amorphous SiO2 surface with an OH density of 4.1 nm⁻², (dimethylamino)trimethylsilane adsorbed, supercell area of 1.45 nm² | transition-state theory on ωB97M-V//r²SCAN+rVV10 (remark: not checked against measurements; one patch of a glass that a learned potential made; the slab has a lower form) | Arrhenius activation energy of molecular desorption (250 °C): 0.97 eV | log10 of the rate constant of molecular desorption in s⁻¹ (150 °C): 6.9 | log10 of the rate constant of molecular desorption in s⁻¹ (250 °C): 9.1 | log10 of the rate constant of molecular desorption in s⁻¹ (350 °C): 10.6 | log10 of the rate constant of molecular desorption in s⁻¹ (450 °C): 11.6
amorphous HfF4, ligand transfer F* + Al(CH3)3 → CH3* + AlF(CH3)2, which hands CH3 to a top Hf atom (originally bonded to 6 F), cell area 1.39 nm² | HSE06-D3(BJ)//r²SCAN+rVV10 (remark: r2SCAN+rVV10 missed its lab check on barriers; a higher saddle may lie on the way; a lower path may exist; one site of one small amorphous model) | activation barrier (from the adsorbed state): 0.04 eV | transition-state energy (relative to the separated reactants): -1.41 eV | reverse barrier (from the adsorbed products): 0.20 eV | overall barrier (largest rise from any state to a later one, desorption included): 1.76 eV
Si segregated at the Σ9 (221)[1-10] symmetric tilt grain boundary in fcc Cu, solute on the Cu site 0.5 Å away from the interface plane, boundary area of 0.77 nm² per solute atom | r2SCAN (remark: this method missed its lab check) | segregation energy from a substitutional site in bulk Cu (negative if bound): -0.22 eV
a free-standing (111) film of 5 cation layers cut from cubic (Fm-3m) HfO2, in-plane lattice relaxed, with areas as cut, bare, held to its symmetry | PBEsol on r²SCAN+rVV10 geometries (remark: not checked against measurements; keeps its phase only while its symmetry is held) | surface energy (mean of both faces): 0.91 J/m² | energy relative to the bulk monoclinic (P21/c) phase: 452.5 meV per cation | magnitude of the difference between its faces' vacuum levels: 0.00 eV
cubic Al3Sc (scandium trialuminide) (space group Pm-3m), I_{i} diffusion, at rest I takes a site of Al and pushes that atom out, under 1 bar each of HI and H2, as if the solution stayed dilute and no compound formed | PBEsol + harmonic transition-state theory on rescaled r²SCAN geometries and vibrations (remark: not checked against measurements; the small cell strains the interstitial, raising its energy; the small cell strains the saddle, raising its energy) | log10 of the permeability in atoms/(m s) (100 °C): -71.1 | log10 of the permeability in atoms/(m s) (400 °C): -31.8 | log10 of the permeability in atoms/(m s) (800 °C): -13.5
the reaction acac* + NH3* → Hacac* + NH2* on Mo(321), Hacac: acetylacetone (enol), acac: acetylacetonate | harmonic transition-state theory on optB88-vdW//rev-vdW-DF2 (remark: the same calculation in rev-vdW-DF2 missed its lab check on barriers) | log10 of the forward rate constant in s⁻¹ (200 °C, per site at unit coverages): 3.4 | log10 of the forward rate constant in s⁻¹ (300 °C, per site at unit coverages): 4.8 | log10 of the forward rate constant in s⁻¹ (400 °C, per site at unit coverages): 5.9 | log10 of the backward rate constant in s⁻¹ (300 °C, per site at unit coverages): 4.7
elementary step CF3C(O)O* + * → CF3* + CO2* on Ir(211) | r²SCAN+rVV10//rev-vdW-DF2 (remark: not checked against measurements) | reaction energy (each species adsorbed separately): -0.04 eV
SiH3 adsorbed on (112)-oriented, Si-terminated tetragonal MoSi2 after prior adsorption of 19.4 Mo atoms/nm², A = 1.24 nm² | optB88-vdW//rev-vdW-DF2 (remark: the same calculation in rev-vdW-DF2 missed its lab check on clean surfaces; the surface itself rearranges; an adsorbed state may be short-lived) | formation energy (against SiH4(g) and H2(g)): -2.21 eV | change in adsorption energy from the clean surface (positive if weaker): -1.41 eV
single gas-phase pair of neutral He and Be atoms, lowest state found, referenced to the free atoms | scalar-relativistic PBE0 (remark: not checked against measurements) | interaction energy (0.25 Å apart): 181.4 eV | interaction energy (0.3 Å apart): 131.6 eV | interaction energy (0.35 Å apart): 97.52 eV | interaction energy (0.4 Å apart): 73.16 eV | interaction energy (0.45 Å apart): 55.33 eV | interaction energy (0.5 Å apart): 42.12 eV
reaction cyclo[C(CH2CH3)CH2CHCHCHCH]* → PhEt* + H* on Ru(10-15), PhEt: ethylbenzene | rev-vdW-DF2 (remark: this method missed its lab check) | activation barrier from the adsorbed reactant: 0.47 eV
(100)-cut slab of alpha-PbO2-type TiO2 (Pbcn) with 6 cationic layers and vacuum on both sides, indexed with a = 4.5 Å, b = 5.5 Å, c = 4.9 Å, no adsorbates | one-shot HSE06 on r²SCAN+rVV10 orbitals and geometries (remark: not checked against measurements; these methods wrongly put other TiO2 phases below rutile) | energy relative to the bulk rutile (P42/mnm) phase: 349.6 meV per cation | energy of the crystal that it was cut from relative to the bulk rutile (P42/mnm) phase: -8.7 meV per cation
F-atom loss on electron ionization of gaseous CHFBr2 (products: CHBr2⁺ + F + 2 e⁻) | r²SCAN-D4//ωB97X-D3(BJ) | thermochemical threshold energy at 0 K: 12.59 eV
am-Al2O3 with a surface F concentration of 7.2 at./nm², surface Al atom (bonded to F and 4 O, and to O of the adsorbate; 1.7 Å below the adsorbate-free surface's top heavy atom) beside intact adsorbed iPrOH, 0.90 nm⁻² coverage | r²SCAN on r²SCAN+rVV10 geometries (remark: one small patch, and a learned potential made the glass; the surface is metastable, as it has a lower form) | Bader charge of Al (ground state): 2.53 e | Bader charge of Al (with the core hole, counting its charge): 2.99 e
ZB indium monophosphide, H interstitial defect (H_{i}), q = +1, n_def = 1 × 10²⁰ cm⁻³, no scattering by free carriers | PBEsol (partly with r²SCAN force constants) + T-matrix and Boltzmann transport (remark: the same calculation in r2SCAN missed its lab check on dopants that give free carriers; the defect's scattering is probably a little low; rough, as an atom is too loosely held to be harmonic) | mean phonon-defect scattering rate from the force-constant change alone (0.5 THz): 0.54 ns⁻¹ | mean phonon-defect scattering rate from the force-constant change alone (1 THz): 64 ns⁻¹ | mean phonon-defect scattering rate from the force-constant change alone (1.5 THz): 50 ns⁻¹ | mean phonon-defect scattering rate from the force-constant change alone (2 THz): 39 ns⁻¹ | mean phonon-defect scattering rate from the force-constant change alone (3 THz): 9.2 ns⁻¹
O-site N in amorphous Ga-Zn mixed oxide ([Ga]:[Zn] = 1:2), O site with Ga–O = 1.85 Å and Zn–O = 1.97, 2.02, 2.12 Å before defect formation, EF = E_CBM, chemical potentials from ½N2 and ½O2 | HISS (remark: a learned potential made the glass; not checked against measurements, and a related check on crystals missed; one site in one model) | formation energy (charge +1): 7.17 eV | formation energy (charge -1): 3.97 eV
wurtzite GaN doped with 8.33% Sc on the cation sites, σ = 0, Ga44Sc4N48 SQS (one configuration), lowest path found for P reversal of 48 f.u., no constraint on the path | r²SCAN+rVV10 (remark: not checked against measurements) | switching barrier: 109.0 meV per formula unit
gas-phase dissociation AlCl2(hfac) → AlCl2 + hfac, hfac: hexafluoroacetylacetonato | B2GP-PLYP-D3(BJ)//ωB97X-D3(BJ) (remark: not checked against measurements) | bond dissociation energy at 0 K: 6.07 eV
gaseous TiCl2(NMe2)⁺, singlet, cation of: dichloro(dimethylamido)titanium | ωB97X-D3(BJ) | zero-point energy: 2.335 eV
amorphous Si3N4 with 4.3×10¹⁴ cm⁻² NH2 and 4.3×10¹⁴ cm⁻² NH, MoOF4 adsorbed on a full inhibitor layer of acetylacetone (enol) (bound by Hacac + NH2* → C5H7O2* + NH3; 3.4 per nm²), less one molecule per cell,, A = 1.16 nm², P = 10 Pa | transition-state theory on optB88-vdW//r²SCAN+rVV10 (remark: not checked against measurements; one patch of a glass that a learned potential made; the slab has a lower form; with estimated vibrations) | log10 of the equilibrium fractional coverage by the intact molecule, ignoring reactions (400 °C): -4.0
gas-phase reaction YCp2H → YCp2 + H | CCSD(T)//PBE0-D3(BJ) (remark: not checked against measurements; the program warned about an electronic state) | bond dissociation enthalpy at 298 K: 315.7 kJ/mol
Ge(100)-(2×1), with one Cl on each dimer atom, surface Cl atom (bonded to Ge; level with the surface's top heavy atom; one of 8 alike) | HSE06 ΔSCF on r²SCAN+rVV10 geometries | core-level Cl 2p3/2 binding energy (from the vacuum level, calibrated to one measured line): 204.37 eV
decomposition of surface-bound Al(CH3)3 to surface-bound Al(CH3)2 and CH3 on aluminum-terminated Al3Ta(110) | rev-vdW-DF2 (remark: the saddle is mainly another motion than the bond's breaking) | Al-C distance in the transition state (breaking bond): 3.39 Å | magnitude of the transition state's imaginary frequency (rigid slab): 66 cm-1 | net Bader charge on the adsorbate in the transition state: -0.82 e | zero-point correction to the forward barrier: -0.02 eV
a Si dangling bond (backed by two N and one O) near the interface of Si2N2O on Si(001), 3.5 Å into the amorphous Si2N2O from interface 1, total charge +1, reaction: among the atoms of Si-H + H on an anion, a step that breaks O-H and forms H-H | r2SCAN (remark: one path at one site in one model; a more direct path may be much lower; the H2 is bound to the site; a doubtful saddle; no saddle lies above both ends; not checked against measurements) | forward barrier: 0.61 eV
polar o-ZrO2 with 3.12% of the cations replaced by Ca and 1.56% of the O sites left vacant as compensation, Zr31CaO63 SQS (one configuration), (001) film strained biaxially by 0%, collective polarization reversal, anions crossing the cation planes, Pbcm-mediated | r2SCAN (remark: not checked against measurements) | switching barrier: 146.0 meV per formula unit | energy of the reversed state relative to the start, with the dopants left in place: -0.1 meV per formula unit | spontaneous polarization (half the charge switched along c): 66.5 μC/cm²
the reaction Ta((CH3)3CN)(N(CH3)2)* → Ta(N(CH3)2)* + (CH3)3CN* on N-terminated ε-TaN(10-11) | RPBE//rev-vdW-DF2 (remark: the saddle has no imaginary mode on a rigid slab) | activation barrier from the adsorbed reactant: 0.97 eV
clean Si-Co-Si trilayer-terminated CoSi2(111), C atom (bonded to 3 H and C; one of 4 alike) of intact adsorbed Si(OEt)4, 0.91 nm⁻² coverage | r²SCAN on r²SCAN+rVV10 geometries (remark: the hole is probably overscreened in this small cell) | Bader charge of C (with the core hole, counting its charge): -1.11 e | adsorbate's gain of Bader electrons with the core hole (which overstates the charge transfer): 0.40
W(110)-supported Mn5 cluster, energetically preferred 3D or upright adsorption geometry | r²SCAN+rVV10 | shortest Mn-Mn distance within the cluster: 2.57 Å | shortest distance to a surface W atom: 2.56 Å | net Bader charge on the cluster: 0.82 e | net Hirshfeld spin moment on the cluster: 11.8 μB | adhesion energy against the free cluster frozen in this shape (positive if bound): 11.86 eV
rhombohedral aluminium trifluoride, W-on-Al substitution (W_{Al}) | r2SCAN | distance from the W atom to its nearest neighbour, F (charge 0): 2.03 Å | displacement of the W atom from the lattice site (charge 0): 0.00 Å | distance from the W atom to its nearest neighbour, F (charge -1): 1.96 Å | displacement of the W atom from the lattice site (charge -1): 0.51 Å | distance from the W atom to its nearest neighbour, F (charge -2): 1.98 Å | displacement of the W atom from the lattice site (charge -2): 0.83 Å
amorphous InGaZnO4, O atom (neighbours Zn at 2.10 Å (which has 4 O), In at 2.11 Å (4 O), In at 2.28 Å (5 O), In at 2.42 Å (5 O); 2.45 Å from the defect) at an O vacancy (charge 0; the missing O was bonded to 3 In; nearest metals In at 1.7 Å, In at 1.8 Å, In at 2.1 Å, Zn at 3.1 Å and In at 3.2 Å), 1 eV line broadening, absolute energy scale set by the measured peak of ZnO | r²SCAN with a full core hole (remark: such values missed their lab check; a learned potential made the glass) | onset of the O K-edge absorption (where the cross-section reaches 0.25 Mb): 530.65 eV | centroid of the O K-edge absorption (over 528 to 548 eV): 537.88 eV | peak energy of the O K-edge absorption (1st of 2 peaks): 532.2 eV | peak energy of the O K-edge absorption (2nd of 2 peaks): 537.3 eV
gaseous IrF3Cl, name: chlorotrifluoroiridium | B2GP-PLYP-D3(BJ)//ωB97X-D3(BJ) (remark: not checked against measurements) | vertical ionization energy: 11.98 eV | vertical electron affinity: 4.11 eV | adiabatic electron affinity: 4.35 eV | anion vertical detachment energy: 4.59 eV
HF-induced Si–Si bond breaking in water at a Si(OH)2-Si edge position of the H-passivated Si10 cage mimicking Si(100), extra explicit waters: 3, etchant: 1 M, mechanism: associative | LC-ωPBE-D3(BJ)/SMD//B3LYP-D4 (remark: this method missed its lab check; the change with temperature is unreliable; the vibrations don't confirm a saddle) | log10 of the Eyring rate per bond in s⁻¹ (80 °C, 1 mol/L of etchant): -0.4
Cl atom loss from gaseous TiHCl2 to form TiHCl | ωB97M-V//ωB97X-D3(BJ) (remark: not checked against measurements) | bond dissociation energy at 0 K: 4.58 eV